First-principles data

According to DFT-PBEsol, polar orthorhombic ZrO2 (space group 29) with cation-site Lu at 6.25% and compensating O vacancies on 1.56% of the O sublattice (ε = +2% (biaxial), (111) film, Zr30Lu2O63 SQS supercell, uniform P reversal, oxygen moving across the cation planes via a Pbcm structure) (remark: not checked against measurements) has a switching barrier of 152.1 meV per formula unit, an energy of the reversed state relative to the start, with the dopants left in place of -3.5 meV per formula unit and a spontaneous polarization (half the charge switched along c) of 69.9 μC/cm².